Calculated properties

Formula & Case & Method & Result \\
\hline
intermediate in the aqueous oxidation of the Si-H bond of Si(OH)-H on an edge of a ten-atom cage cut from silicon and capped with H, as on a (100) face (a cluster model of silicon) by peracetic acid with HF & 3 further explicit waters, etchant at 1 mol/L, its parts already together, multistep oxidation; at this point: adduct & B3LYP-D4/C-PCM & Si-H bond distance (bond to the leaving group) 1.480 Å \\
the first transition state in the aqueous oxidation of the Si-H bond of Si(SiH3)2(OH)-H (a cluster model of silicon) by peracetic acid with HF & 3 further explicit waters, etchant at 1 mol/L, its parts already together, multistep oxidation; at this point: Si-O forms and H transfer & B3LYP-D4/C-PCM & Si-H bond distance (bond to the leaving group) 1.481 Å; unsigned wavenumber of the imaginary mode 134 cm-1; silicon–oxygen separation along the forming bond 2.086 Å; entering group–reaction centre–leaving group angle 78 deg \\
the intermediate in the aqueous oxidation of the Si-H bond of SiH(GeH3)2-H (a cluster model of SiGe) by H2O2 with HF & 3 further explicit waters, etchant at 1 mol/L, its parts already together, multistep oxidation; at this point: adduct & B3LYP-D4/C-PCM & Si-H bond distance (bond to the leaving group) 1.494 Å; Si–O distance to the incoming group 2.000 Å; bond angle between the newly attached and departing groups 78 deg \\
second transition state in the aqueous oxidation of the Si-H bond of Si(CH3)3-H (a cluster model of hydrogen-rich SiC or SiCO) by HO2⁻ & 3 further explicit waters, etchant at 1 mol/L, multistep oxidation; at this point: Si-H breaks & B3LYP-D4/C-PCM & Si-H bond distance (bond to the leaving group) 2.256 Å; unsigned wavenumber of the imaginary mode 335 cm-1 \\
second intermediate in the aqueous cleavage of the Si-H bond of SiH(SiH3)F-H (a cluster model of silicon) by OH⁻ & 3 further explicit waters, etchant at 1 mol/L, associative path; at this point: with the bond broken and a new group on the center & B3LYP-D4/C-PCM & Si-H bond distance (bond to the leaving group) 3.386 Å; Si–O distance to the incoming group 1.618 Å; bond angle between the newly attached and departing groups 36 deg \\
third transition state in the aqueous cleavage of the Si-H bond of Si(OH)3-H by water (helped by NH3) & 3 further explicit waters, etchant at 1 mol/L, associative path; at this point: H transfer & B3LYP-D4/C-PCM & Si-H bond distance (bond to the leaving group) 3.327 Å; unsigned wavenumber of the imaginary mode 1176 cm-1 \\
second transition state in the aqueous cleavage of the Si-H bond of Si(SiH3)2F-H (a cluster model of silicon) by OH⁻ with N(CH3)4⁺ & 3 further explicit waters, etchant at 1 mol/L, its parts already together, associative path; at this point: Si-H breaks and 2 H transfers & B3LYP-D4/C-PCM & Si-H bond distance (bond to the leaving group) 2.095 Å; unsigned wavenumber of the imaginary mode 879 cm-1 \\
bimolecular gas-phase exchange SiH$_{2}$I$_{2}$ + AlI$_{3}$ → SiHI$_{3}$ + AlHI$_{2}$ & - & ωB97X-D3(BJ) & length of the reacting Si–H bond in the first reactant 1.48 Å; MBO of the reacting Si–H bond in reactant 1 0.94; first reactant's Hirshfeld charge on silicon 0.24 e; Al–I bond length (reacting bond, second reactant) 2.43 Å; Mayer bond index for the Al-I bond that reacts in the second reactant 1.29; net atomic charge of Al in the second reactant from Hirshfeld analysis 0.35 e \\
first transition state in the aqueous oxidation of the Si-H bond of Si(SiH3)2(OH)-H (a cluster model of silicon) by H2O2 with F⁻ & 3 further explicit waters, etchant at 1 mol/L, its parts already together, multistep oxidation; at this point: Si-O forms and H transfer & B3LYP-D4/C-PCM & Si-H bond distance (bond to the leaving group) 1.482 Å; unsigned wavenumber of the imaginary mode 96 cm-1; silicon–oxygen separation along the forming bond 2.111 Å; entering group–reaction centre–leaving group angle 83 deg \\
intermediate in the aqueous oxidation of the Si-H bond of Si(OSiH3)(SiH3)2-H (a cluster model of silicon's native oxide) by H2O2 with HF & 3 further explicit waters, etchant at 1 mol/L, its parts already together, multistep oxidation; at this point: adduct & B3LYP-D4/C-PCM & Si-H bond distance (bond to the leaving group) 1.481 Å \\
the reactant complex of the gas-phase oxidative addition Rh(Me-amd)(CO) + SiH2Cl2 → RhH(Me-amd)(SiHCl2)(CO) & singlet; Me-amd: N,N'-dimethylacetamidinate & ωB97X-D3(BJ) & r(Si–H) of the scissile bond 1.47 Å; Si-H MBO (bond broken on reaction) 0.93; Rh–Si distance (bond formed in the reaction) 2.56 Å; Mayer bond order of the new Rh–Si bond made by the reaction 0.49; Rh–H distance (bond formed in the reaction) 2.84 Å; Mayer bond order of the new Rh–H bond made by the reaction 0.03 \\
the transition state of the gas-phase insertion SiH(CH3)3 + GeH2 → CH3Si(CH3)2GeH3 & singlet path & ωB97X-D3(BJ) & distance between the Si and H atoms of the bond being broken 1.81 Å; Mayer bond order of the scissile silicon–hydrogen bond 0.36; interatomic distance R(Si-Ge) of the incipient bond 2.45 Å; MBO of the forming Si–Ge bond 0.75; interatomic distance R(Ge-H) of the incipient bond 1.69 Å; MBO of the forming Ge–H bond 0.59 \\
transition state of the gas-phase ligand exchange SiH3N(CH3)2 + Ga(CH3)3 → SiH2(CH3)(N(CH3)2) + GaH(CH3)2 & on the S = 0 spin surface & ωB97X-D3(BJ) & distance between the Si and H atoms of the bond being broken 1.65 Å; Mayer bond order of the scissile silicon–hydrogen bond 0.46; distance between the Ga and C atoms of the bond being broken 2.12 Å; Mayer bond order of the scissile gallium–carbon bond 0.61; interatomic distance R(Si-C) of the incipient bond 2.32 Å; MBO of the forming Si–C bond 0.49 \\
second transition state in the aqueous cleavage of the Si-H bond of SiF3-H by HF2⁻ with NH4⁺ & 3 further explicit waters, etchant at 1 mol/L, its parts already together, associative path; at this point: Si-F forms & B3LYP-D4/C-PCM & Si-H bond distance (bond to the leaving group) 1.465 Å; unsigned wavenumber of the imaginary mode 44 cm-1; silicon–fluorine separation along the forming bond 2.855 Å; entering group–reaction centre–leaving group angle 69 deg \\
the second intermediate in the aqueous cleavage of the Si-H bond of Si(OSiH3)(SiH3)2-H (a cluster model of silicon's native oxide) by OH⁻ with N(CH3)4⁺ & 3 further explicit waters, etchant at 1 mol/L, its parts already together, associative path; at this point: with the bond broken and a new group on the center & B3LYP-D4/C-PCM & Si-H bond distance (bond to the leaving group) 3.467 Å \\
the gas-phase protolysis SiHBr3 + H2 → SiH2Br2 + HBr & - & ωB97X-D3(BJ) & new Si–H bond length in the first product 1.47 Å; MBO(Si–H) for the new bond in the first product 0.95; charge on Si in the first product from Hirshfeld population analysis 0.30 e; length of the new hydrogen–bromine bond in the second reaction product 1.42 Å; Mayer bond order of the second product's new hydrogen–bromine bond 0.99 \\